We ran PBEsol on orthorhombic C3GeSi4 [Amm2] (uniaxial strain ε = +1.6% along [010]) and found that its density of states N(E) averaged over approximately E_F ± 0.2 eV is 0.109 states/eV per atom, its strain energy per atom is 1.852 meV atom⁻¹ and its uniaxial stress (tension positive) is 3.300 GPa.
We ran AM05 on hexagonal Ni3N (trinickel nitride) [P6322] and found that its density of states N(E) averaged over approximately E_F ± 0.2 eV is 0.587 states/eV per atom.
When cubic AgGePd2 [Fm-3m] is calculated with PBEsol, the density of states N(E) averaged over approximately E_F ± 0.2 eV is 0.494 states/eV per atom and the average electron speed at the Fermi level is 6.985 10⁵ m/s.
When Ga2NP [P3m1] is calculated with r2SCAN, the density of states N(E) averaged over approximately E_F ± 0.2 eV is 0.057 states/eV per atom.
When TaV2MoSe6 [R3] is calculated with PBE (remark: doubtful), the density of states N(E) averaged over approximately E_F ± 0.2 eV is 0.475 states/eV per atom, the near-E_F spin polarization is 15.99 % and the largest atomic spin magnetic moment is 1.842 Bohr magnetons.
We ran PBEsol on Pb3SiGe4 [P3m1] (+1.5% uniaxial strain along [1-100], other dimensions held) and found that its density of states N(E) averaged over approximately E_F ± 0.2 eV is 0.157 states/eV per atom, its strain energy per atom is 1.555 meV atom⁻¹ and its uniaxial stress (tension positive) is 1.156 GPa.
When orthorhombic Al5Ta3 [Pmmm] is calculated with LAK, the density of states N(E) averaged over approximately E_F ± 0.2 eV is 0.429 states/eV per atom.
When hexagonal GaTe [P63/mmc] is calculated with PBEsol, the density of states N(E) averaged over approximately E_F ± 0.2 eV is 0.024 states/eV per atom.
We ran LDA on a sheet of PtSeTe and found that its density of states N(E) averaged over approximately E_F ± 0.2 eV is 0.307 states/eV per atom.
When hexagonal Cl3P3Pb2Zr2 [P-6m2] is calculated with PBE (remark: doubtful), the density of states N(E) averaged over approximately E_F ± 0.2 eV is 0.502 states/eV per atom.
When tetragonal BN4Sc2Y [I-4m2] is calculated with PBEsol (remark: doubtful), the density of states N(E) averaged over approximately E_F ± 0.2 eV is 0.057 states/eV per atom.
When cubic CoHfNiRu [F-43m] is calculated with PBE+rVV10L, the density of states N(E) averaged over approximately E_F ± 0.2 eV is 0.747 states/eV per atom, the average electron speed at the Fermi level is 1.911 10⁵ m/s, the near-E_F spin polarization is -63.98 % and the largest atomic spin magnetic moment is 1.817 Bohr magnetons.
When monoclinic Cu3Ni2 [C2/m] (+1.5% isotropic strain within the (100) plane) is calculated with PBEsol (remark: doubtful), the density of states N(E) averaged over approximately E_F ± 0.2 eV is 0.733 states/eV per atom.
We ran LDA on trigonal BrMn2P [P3m1] (fixed Mn2PI cell) (remark: doubtful) and found that its density of states N(E) averaged over approximately E_F ± 0.2 eV is 0.351 states/eV per atom.
When tetragonal InLi3 [I4/mmm] is calculated with PBE, the density of states N(E) averaged over approximately E_F ± 0.2 eV is 0.389 states/eV per atom and the average electron speed at the Fermi level is 7.348 10⁵ m/s.
When L11 CuPt is calculated with LDA, the density of states N(E) averaged over approximately E_F ± 0.2 eV is 0.409 states/eV per atom, the average electron speed at the Fermi level is 7.626 10⁵ m/s and the E − E(P3m1) is -57.62 meV atom⁻¹.
When a freestanding sheet of ordered FeS0.5Te0.5 (in-plane uniaxial ε = +4.8%, ⊥ shortest lattice translation, other dimensions kept constant) is calculated with WC, the density of states N(E) averaged over approximately E_F ± 0.2 eV is 0.681 states/eV per atom.
We ran LDA on orthorhombic Ag3Au3Sn2 [Pmm2] (uniaxial strain ε = +0.8% along [010]) (remark: doubtful) and found that its density of states N(E) averaged over approximately E_F ± 0.2 eV is 0.297 states/eV per atom.
When monoclinic ordered NiGe0.5Si0.5 [P21/m] (uniaxial strain ε = +1.2% along [100]) is calculated with PBEsol, the density of states N(E) averaged over approximately E_F ± 0.2 eV is 0.294 states/eV per atom and the uniaxial stress (tension positive) is 2.235 GPa.
When ReSTe [P-6m2] is calculated with PBE+D3(BJ), the density of states N(E) averaged over approximately E_F ± 0.2 eV is 0.771 states/eV per atom, the near-E_F spin polarization is 10.36 % and the largest atomic spin magnetic moment is 0.409 Bohr magnetons.
When hexagonal BeGa [P-6m2] (pressurized to 8 GPa) is calculated with PBE, the density of states N(E) averaged over approximately E_F ± 0.2 eV is 0.322 states/eV per atom.
When tetragonal CoNi2Si6 [I4/mmm] (+0.5% isotropic strain within the (110) plane) is calculated with r2SCAN, the density of states N(E) averaged over approximately E_F ± 0.2 eV is 0.140 states/eV per atom.
When orthorhombic AlGaNP [Pmm2] (-1% isotropic strain within the (001) plane) is calculated with PBE (remark: doubtful), the density of states N(E) averaged over approximately E_F ± 0.2 eV is 0.052 states/eV per atom.
We ran r2SCAN+rVV10 on tetragonal Cu2NNi2 [P4/mmm] (uniaxial strain ε = +1.6% along [110]) (remark: doubtful) and found that its density of states N(E) averaged over approximately E_F ± 0.2 eV is 0.421 states/eV per atom and its near-E_F spin polarization is -42.90 %.